{"formula": "ilmenite-type MgGeO3", "sg": "R-3", "xc": "TM", "formation energy per atom [eV/atom]": -2.29, "expt.": "MgGeO3 (phase not stated): formation enthalpy = -1208.3 kJ/mol (298 K)"}
{"formula": "La3Ni4InGa", "sg": "Cm", "xc": "PBEsol", "remark": "doubtful: the average over energy may be far from the value at the Fermi level itself, and can even change the other way", "electronic DOS in a window of about ±0.4 eV centered on the Fermi energy [states/eV per atom]": 0.789}
{"formula": "Ag2B2SSe3", "sg": "P1", "xc": "TASK", "median photon energy hν for optical transitions [eV]": 6.191}
{"formula": "Sr2FeNbO6", "sg": "P2_1/c", "case": "(010) facet, film thickness 8.3 Å", "xc": "HISS", "remark": "not the ground state", "computed energy band gap [eV]": 3.52, "expt.": "bulk Sr2FeNbO6 (cubic double perovskite, Fm-3m): band gap = 2.06 eV"}
{"formula": "CaYAgS3", "sg": "C2/m", "case": "Se incorporated on the S sublattice (next to 4 Ag and 2 Y), 1 in every 18 substituted", "xc": "LDA", "remark": "doubtful: it includes the strain energy of another functional's geometry", "energy of substitution [eV]": 0.49}
{"formula": "CrAl", "sg": "Fd-3m", "case": "neutral vacant Cr site, supercell size: 32 atoms", "xc": "r2SCAN", "remark": "doubtful: the moment doesn't fit the electron count, so bands are partly filled on this k-mesh", "total magnetic moment per cell [μ_B]": 4.88, "maximum spin magnetic moment on a single atom [μ_B]": 3.204}
{"formula": "ordered Ba0.5Sr0.5FeRhP2", "sg": "C222", "xc": "MACE-MPA-0 (machine-learned potential)", "vt (polycrystal) [km s⁻¹]": 2.555, "Debye temperature derived from elastic moduli [K]": 321.3}
{"formula": "Mg2GeSe4", "sg": "Fd-3m", "xc": "r2SCAN", "formation energy per atom [eV/atom]": -0.87}